1. orthorhombic La3BiO7 (lanthanum bismuth oxide) [Cmcm, No. 63]: DFT (r2SCAN) V/N 16.0 Å³ per atom
2. monoclinic tin(II) phosphate [P21/c, No. 14]: Boltzmann equation in r2SCAN wave-like tunneling fraction of the lattice thermal conductivity at room temperature from the Boltzmann transport equation with r2SCAN 34.42 %, mode-averaged phonon linewidth normalized by frequency at room temperature with the r2SCAN meta-GGA 4.5 %
3. monoclinic Cu2CaSiTeSe3 [Cm, No. 8]: DFT (r2SCAN) BTE-calculated LTC along the a axis at room temperature using r2SCAN 1.14 W m⁻¹ K⁻¹, r2SCAN lattice thermal conductivity κ_L in the b direction at room temperature from the phonon Boltzmann equation 1.39 W m⁻¹ K⁻¹, lattice contribution to the c-axis thermal conductivity at room temperature from Boltzmann transport theory at the r2SCAN level 1.21 W m⁻¹ K⁻¹, Λ at κ_cum/κ_L = 0.5 (r2SCAN phonon BTE, 300 K) 24.8 nm, Tr(κ_L)/3 of the isotopically pure material at room temperature (BTE, r2SCAN functional) 1.26 W m⁻¹ K⁻¹, four-phonon contribution to the total scattering rate of heat-carrying phonons at room temperature (r2SCAN) 11.1 %
4. tetragonal Al3AgAs2Te2 [P-4m2, No. 115]: HSE06 with spin-orbit coupling where it matters, at 300 K density of states effective mass of holes calculated with the HSE06 hybrid functional 1.15 m0